Calculated properties

1. initially bare Si0.5Ge0.5(100), with buckled dimers (p(2×2)), after adsorbing 6.5 HF per nm², reaction HF(g) → HF(surface, split or whole), 1.23 nm² cell: rev-vdW-DF2//r2SCAN+rVV10 (remark: r2SCAN+rVV10 missed its lab check on metals; a rebuilt layer, which a real surface needn't reach; one random arrangement of the alloy) coverage-averaged reaction energy, 0 → this coverage -1.85 eV, mean ΔE_rxn from 4.9 nm⁻² up to this coverage -1.20 eV
2. hydroxylated α-Al2O3(0001), with 15.3 bridging OH per nm², C atom (in C13H17HfO; bonded to H, 2 C and Hf; C-C 1.41 to 1.42 Å, C-Hf 2.55 Å; one of 4 alike) of the adsorbed product of the step O-H* + Hf(MeCp)2Me(OMe) → O-Hf(MeCp)2(OMe)* + CH4, coverage 0.73 per nm²: PBEsol ΔSCF on r2SCAN+rVV10 geometries (remark: its lab check passed, but had no case like this; the product may have lower forms) EB(C 1s) (adsorbate-free surface E_vac = 0, calibrated to one experimental line) 288.22 eV
3. bare RuAl (110) substrate, Al atom (bonded to O and 2 C, and to 2 Ru of the surface) of intact adsorbed AlMe2(OiPr), at a coverage of 1.00/nm²: r2SCAN ΔSCF on r2SCAN+rVV10 geometries (remark: its lab check passed, but had no case like this; at best metastable, as a reacted form is lower) Al 2p3/2 binding energy shift relative to the substrate peak 1.10 eV, ΔBE_initial(Al 2p3/2) vs. substrate peak 0.65 eV, final-state term of ΔEB(Al 2p3/2) relative to the substrate peak 0.45 eV
4. gas-phase dissociative ionization e⁻ + TaEtCl4 → TaEtCl3⁺ (rearranged) + Cl + 2 e⁻: r2SCAN-D4//ωB97X-D3(BJ) (remark: not checked against measurements) thermodynamic threshold energy at 0 K 10.52 eV
5. 2H-MoS2 in P63/mmc, interstitial H, 2H polytype, at the measured lattice, charge -1, atom: S with 1 H at 1.44 Å and 3 Mo at 2.43 to 2.74 Å, 1.4 Å from the defect: HSE06 ΔSCF on r2SCAN geometries (remark: such values missed their lab check, which had only other elements) ΔEB(S 2p) relative to the perfect crystal -0.01 eV
6. the gas-phase dissociation GeH3Cl → GeH2Cl + H: B2GP-PLYP-D3(BJ)//ωB97X-D3(BJ) (remark: not checked against measurements) BDE at 0 K 3.45 eV
7. Si-terminated TiSi(210) (lattice constants b < c < a) with adsorbed TiI2: r2SCAN+rVV10//rev-vdW-DF2 (remark: the same calculation in rev-vdW-DF2 missed its lab check) formation energy w.r.t. Ti(s) + HI(g) + H2(g) -4.25 eV
8. reaction Ru(tmm)* → Ru(CH2C(CH)CH2)* + H* on Ru(0001) precovered with 11.8 O per nm², 1.02 nm² cell, tmm: trimethylenemethane: r2SCAN+rVV10//rev-vdW-DF2 (remark: the same calculation in rev-vdW-DF2 missed its lab check on clean surfaces' barriers; the layer rearranges into a higher form than its reference, and a lower one may exist) ETS − EIS, with the adsorbed reactant as initial state 1.70 eV, reverse barrier height, Eb,rev, from products at infinite separation on the surface 0.77 eV
9. hydroxylated α-cristobalite SiO2(101) with 4.9 single silanols per nm², etch step (*O)3Si(OH) + HF(g) → (*O)2SiF(OH) + *OH (HF breaking the Si-O back bond, with a neighbouring group of the surface as the proton's relay), 1.63 nm² supercell: RPBE//r2SCAN+rVV10 (remark: r2SCAN+rVV10 missed its lab check on barriers; a lower path may exist) activation energy Ea, referenced to the adsorbed state 2.45 eV, ETS − E_separated reactants 2.04 eV, activation energy of the reverse reaction 1.48 eV
10. a-InZnO (In:Zn = 1:1), O atom (of a hydroxyl; neighbours In at 2.15 Å (which has 6 O), In at 2.24 Å (5 O), In at 2.36 Å (6 O); H at 1.065 Å; 1.06 Å from the defect) at interstitial H (charge +1; as a hydroxyl; nearest metals In at 2.6 Å, In at 2.6 Å, In at 2.7 Å, In at 2.8 Å and In at 2.8 Å): r²SCAN (remark: such values missed their lab check; a learned potential made the glass; includes a lasting rearrangement of the glass) ¹⁷O quadrupolar coupling constant C_Q 2.02 MHz, η (EFG) 0.62
11. dissociative electron attachment to gas-phase TaCl5(OH2) producing TaCl5⁻ and H2O: B2GP-PLYP-D3(BJ)//ωB97X-D3(BJ) (remark: not checked against measurements) thermodynamic threshold energy at 0 K -1.74 eV
12. polar Pca2₁ phase of HfO2 with 12.5 cat.% La and 12.5 cat.% Ta, fully relaxed, single Hf24La4Ta4O64 SQS: r2SCAN+rVV10 (remark: not checked against measurements; the polar phase is strongly distorted) one third of the trace of the optical dielectric tensor 4.75
13. silicon dangling bond with two N neighbors and one O neighbor, near the interface between Si(001) and Si4O5N2, 4.1 Å into the amorphous Si4O5N2 from interface 1, total charge 0, reaction: Si-H → bare Si + H on a nearby anion: HISS (remark: one path at one site in one model; an end point may not be fully relaxed; more than one step, with one saddle converged; not checked against measurements) reverse reaction barrier 1.59 eV
14. am-Ga2O3, Ga atom (bonded to 5 O; to 6 O without the defect; 2.15 Å from the defect) at an O vacancy (charge +2; the missing O was bonded to 4 Ga; nearest metals Ga at 2.1 Å, Ga at 2.2 Å, Ga at 2.3 Å, Ga at 2.4 Å and Ga at 3.3 Å): r²SCAN (remark: not checked against measurements; a learned potential made the glass; without the cell's charged background, about 0.2 eV higher per unit of positive charge; with the core hole its sign may differ) initial-state gallium 1s core-electron binding energy minus its mean value in the film without defects 0.37 eV, Ga 1s binding energy shift in the initial-state approximation, relative to the same atom without the defect 0.34 eV
15. Si-doped o-ZrO2 (Pca2₁) at 6.25% of the cation sites, with the dopants layered in successive adjacent cation planes perpendicular to b, stress-free Zr30Si2O64 supercell, lowest-barrier unconstrained polarization reversal pathway found in 32 f.u.: GGA-PBEsol (remark: not checked against measurements) transition-state energy for polarization switching, relative to the initial polar state 42.5 meV per formula unit
16. antifluorite Ir2P, r2SCAN-relaxed structure: HSE06 (remark: the lattice has imaginary phonons at 295 K in one or more functionals) resistivity–mean free path product, constant-λ approximation 9.31 ×10⁻¹⁶ Ω m²
17. clean Mo(110) surface, tricarbonyl(cycloheptatriene)molybdenum adsorbed on a full inhibitor layer of trimethoxy(propyl)silane (bound by Si(nPr)(OMe)3 → SiC5H13O2* + CH2O* + ½ H2; 2.0 per nm²), surface cell area 1.54 nm²: rev-vdW-DF2//r2SCAN+rVV10 (remark: not checked against measurements; it binds more strongly between the inhibitors) E_ads of the molecule (negative = bound) -0.66 eV
18. a-InGaO (In:Ga = 2:1), Ga atom (bonded to 5 O; 2.06 Å from the defect) at an O vacancy holding one H (charge +1; as H on metal; the missing O was bonded to 1 In and 2 Ga; nearest metals Ga at 2.1 Å, Ga at 2.5 Å, In at 3.1 Å, Ga at 3.2 Å and Ga at 3.6 Å): r²SCAN (remark: not checked against measurements; a learned potential made the glass; without the cell's charged background, about 0.2 eV higher per unit of positive charge; with the core hole its sign may differ) initial-state gallium 1s core-electron binding energy minus its mean value in the film without defects 0.06 eV, Ga 1s binding energy shift in the initial-state approximation, relative to the same atom without the defect 0.20 eV
19. reaction Rh(CH2CHCH2)* + H* → Rh* + CH3CHCH2* on Si-terminated MnP-type RhSi(011) (axes b < a < c): optB88-vdW//rev-vdW-DF2 (remark: this method puts whole depositions too far uphill) reaction energy at infinite separation of the adsorbed species 0.68 eV
20. isolated system of one neutral selenium atom and one neutral palladium atom, lowest electronic state found, unrestricted calculation: scalar-relativistic r2SCAN (remark: the basis may hold a barely bound electron too tightly; spin-contaminated, so the true ground state's may differ) number of unpaired electrons (nα − nβ) at r = 0.35 Å 0.00
21. RP-phase Sr2TiO4 with 4 Ca_Sr per 4 f.u., energetically most favorable arrangement found, stress-free cell (P-421m): r2SCAN+rVV10 (remark: not checked against measurements) greatest distance of any O atom from its ideal site 0.34 Å
22. the gas-phase ion-pair formation e⁻ + SnH3(tBu) → SnH2(tBu)⁺ + H⁻ + e⁻: PBE0-D3(BJ)//ωB97X-D3(BJ) (remark: not checked against measurements) thermodynamic threshold energy at 0 K 9.32 eV
23. gaseous SeHMe, name: hydrido(methyl)selenium: ωB97M-V without VV10//ωB97X-D3(BJ) (remark: not checked against measurements) average static electronic dipole polarizability 6.51 Å^3
24. amorphous In-Ga-Zn-O (In:Ga:Zn = 1:3:2), O atom (bonded to 1 In and 2 Ga at 1.84 to 2.14 Å) (the lower in coupling of 2 such), pristine, quenched model 5: r²SCAN (remark: such values missed their lab check; a learned potential made the glass) ¹⁷O quadrupolar coupling constant C_Q 5.92 MHz, η (EFG) 0.30